## MgSiPSb [I212121]
MACE-MPA-0+D3(BJ) (machine-learned potential) results
lowest optical phonon at the zone centre (negative if imaginary): 80.17 cm⁻¹

## Sc-Co-Al compound ScCo2Al [Fm-3m]
HSE06 results
remark: doubtful: the run may have ended in a false, metastable or unconverged electronic or spin state; without LO-TO splitting
top optical phonon: 338 cm-1

## tetragonal SrHfO3 [I4/mcm], +3% biaxial strain in the (001) plane
DD-RSH-CAM results
theoretical band gap: 6.84 eV
experiment: unstrained SrHfO3 (cubic perovskite, Pm-3m): band gap = 6.1 eV

## Cs2La2ZnCdTe6 [Amm2]
r2SCAN+SOC results
energy of formation: -1.38 eV/atom

## BaPbBO3Br [P3], -1.2% biaxial strain in the (0001) plane
HSE06+BSE results
binding energy of the lowest direct exciton: 1.097 eV
energy of the lowest bright exciton: 4.313 eV
refractive index at 589 nm with excitons: 1.999

## rocksalt zirconium nitride
rSCAN results
density of states within about 0.2 eV of the Fermi level: 0.322 states/eV per atom
mean Fermi velocity: 10.51 10⁵ m/s

## K2Na2SSe [P4mm]
PET-OMAD-S (machine-learned potential) results
volume: 26.9 Å³/atom

## Cs2AgRhF6 [Fm-3m]
mBJ results
mean electron mass: 1.61 m_e

## Ba-Mg-In compound Ba2MgIn3 [Cm]
vdW-DF-C09 results
density of states within about 0.2 eV of the Fermi level: 0.543 states/eV per atom

## V-Ru compound V5Ru3 [Cmmm]
r2SCAN results
energy of formation: -0.37 eV/atom

## TiV2CN2 [P-3m1], on the lattice of TiNb2CN2
r2SCAN results
density of states within about 0.2 eV of the Fermi level: 0.756 states/eV per atom
Drude plasma energy (mean over directions): 4.271 eV
Drude plasma energy (in the basal plane): 4.650 eV
Drude plasma energy (along c): 3.389 eV
resistivity times mean free path, ρλ (mean over directions): 8.750 10⁻¹⁶ Ω m²
resistivity times mean free path, ρλ (in the basal plane): 7.766 10⁻¹⁶ Ω m²

## iron gallium telluride (FeGa2Te4) [P-42m]
HSE12s results
remark: not the ground state
theoretical band gap: 1.00 eV

## titanium zirconium lead selenide (TiZrPbSe6) [R3]
rVV10 results
energy of formation: -0.78 eV/atom

## Cd3SeS2 [Cmc21]
r2SCAN results
theoretical band gap: 1.45 eV

## Ti-Mo-Co compound Ti5MoCo4 [P4/mmm], +1.5% biaxial strain in the (110) plane, other dimensions held
r2SCAN+rVV10 results
density of states within about 0.2 eV of the Fermi level: 1.012 states/eV per atom
energy relative to the unstrained cell: 7.730 meV/atom
mean in-plane stress, positive in tension: 5.921 GPa

## Bi4P2Se3S [Cm]
PET-OMAD-S (machine-learned potential) results
shear modulus (Hill average): 19.26 GPa
Young's modulus (Hill average): 49.49 GPa
highest zone-centre vibration of the computed cell: 410.8 cm⁻¹
Poisson's ratio (Hill average): 0.284
longitudinal speed of sound in a polycrystal: 2.896 km/s
transverse speed of sound in a polycrystal: 1.589 km/s